Calculated properties

| Compound | Space group | Case | Functional | Vacuum work function [eV] |
|---|---|---|---|---|
| PbO2 (plumbic oxide) | - | film with its surfaces parallel to the (010) planes, about 15 Å thick, with sulfur in place of the outermost oxygen | HSE06 | 6.7 |
| (110)-oriented Hf5Zn3 surface | P4/mmm | 6.8 Å thin film | HSE06 | 4.3 |